cubic gallium monophosphide [F-43m, #216], Ga-site Ni at a perfect (undissociated) screw dislocation, Burgers vector 1/2⟨110⟩, line along ⟨110⟩, core structure: glide set, reconstructed with a double period, one defect per 15.4 Å of line / r²SCAN / d_NN(Ni), bulk, q = -1 2.27 angstrom / q_Löwdin(Ni), bulk, defect charge -1 0.83 e / local magnetic moment of Ni in the bulk host, charge state -1 (Hirshfeld partitioning) 1.23 μB
an extra Ni atom in borophosphosilicate glass with three B and two P to 14 Si, charge -1, mean over cells' lowest sites / r²SCAN (remark: this method missed its lab check; the glass is a bond-switching model) / NN distance around Ni 1.85 angstrom
borosilicate glass with four B for every 15 Si, containing one interstitial Ni atom, charge -1 e, most stable site in each amorphous cell, cell-averaged / r²SCAN (remark: this method missed its lab check; the glass is a bond-switching model) / NN distance around Ni 1.96 angstrom
an extra Ni atom in amorphous SiOₓ with x = 1.75, charge +2, mean over cells' lowest sites / r²SCAN (remark: this method missed its lab check; the glass is a bond-switching model) / NN distance around Ni 1.97 angstrom
interstitial Ni in amorphous Si2N2O, charge +1 e, most stable site in each amorphous cell, cell-averaged / r²SCAN (remark: this method missed its lab check; a learned potential made the glass; the guest binds to a flaw of the glass in some cells) / NN distance around Ni 1.94 angstrom